Ga_Al near the a-Al₂O₃/a-In₃GaZn₂O₈ interface, distance to interface 2 = 2.3 Å, in a-Al₂O₃, O coordination number 4 / TASK (remark: one site in one model; shallow levels aren't counted) / only stable charge state within the gap of amorphous In₃GaZn₂O₈: 0.00 e